zirconium germanate (space group I41/amd), 300 K; r2SCAN; heat-carrier mean free path (median) 35 nm; median group velocity vg of the heat carriers 3.7 km/s; median relaxation time of heat-carrying phonons 8.9 ps
ordered Mg0.5Zn0.5O (space group Pna21), 300 K; r2SCAN; heat-carrier mean free path (median) 150 nm; median group velocity vg of the heat carriers 3.2 km/s; median relaxation time of heat-carrying phonons 40 ps
Sr3V2H2O5 (space group Immm), 600 K; r2SCAN; heat-carrier mean free path (median) 18 nm; median group velocity vg of the heat carriers 3.7 km/s; median relaxation time of heat-carrying phonons 3.8 ps
MgRuSbO6 (space group P42nm), 300 K; r2SCAN; heat-carrier mean free path (median) 100 nm; median group velocity vg of the heat carriers 3.9 km/s; median relaxation time of heat-carrying phonons 23 ps
Ga5As3S3 (space group Pmm2), 600 K; r2SCAN; heat-carrier mean free path (median) 67 nm; median group velocity vg of the heat carriers 2.3 km/s; median relaxation time of heat-carrying phonons 25 ps
Ca3BiTe (space group Cmce), 600 K; r²SCAN+rVV10; heat-carrier mean free path (median) 14 nm; median group velocity vg of the heat carriers 2.1 km/s; median relaxation time of heat-carrying phonons 6.2 ps
RhSbSe (space group P213), at 300 K; r2SCAN; heat-carrier mean free path (median) 87 nm; median group velocity vg of the heat carriers 2.6 km/s; median relaxation time of heat-carrying phonons 31 ps
Ba2SnSe3F2 (space group Pnma), at 300 K; r²SCAN+rVV10; heat-carrier mean free path (median) 26 nm; median group velocity vg of the heat carriers 1.8 km/s; median relaxation time of heat-carrying phonons 14 ps
Sm3WO6(BO3) (space group P63), 300 K; r2SCAN; heat-carrier mean free path (median) 33 nm; median group velocity vg of the heat carriers 2.6 km/s; median relaxation time of heat-carrying phonons 10 ps
CsAs3O8 (space group C2/c), 300 K; r2SCAN; heat-carrier mean free path (median) 8.0 nm; median group velocity vg of the heat carriers 2.1 km/s; median relaxation time of heat-carrying phonons 5.4 ps
AlSe (space group P63mc), at 300 K; r²SCAN+rVV10; heat-carrier mean free path (median) 100 nm; median group velocity vg of the heat carriers 2.5 km/s; median relaxation time of heat-carrying phonons 38 ps
FeSiP3O11 (space group R-3c), 600 K; r²SCAN+U; heat-carrier mean free path (median) 11 nm; median group velocity vg of the heat carriers 3.2 km/s; median relaxation time of heat-carrying phonons 3.9 ps
GeAsTe3 (space group P21/m), at 300 K; r²SCAN+rVV10; heat-carrier mean free path (median) 7.4 nm; median group velocity vg of the heat carriers 1.5 km/s; median relaxation time of heat-carrying phonons 4.9 ps
Ba3In2P4 (space group C2/c), 600 K; r²SCAN+rVV10; heat-carrier mean free path (median) 25 nm; median group velocity vg of the heat carriers 2.1 km/s; median relaxation time of heat-carrying phonons 9.1 ps
tristrontium tungstate (space group R-3), 600 K; r2SCAN; heat-carrier mean free path (median) 31 nm; median group velocity vg of the heat carriers 2.5 km/s; median relaxation time of heat-carrying phonons 11 ps
lanthanum oxyorthosilicate (space group C2/c), 600 K; r2SCAN; heat-carrier mean free path (median) 7.8 nm; median group velocity vg of the heat carriers 2.3 km/s; median relaxation time of heat-carrying phonons 3.0 ps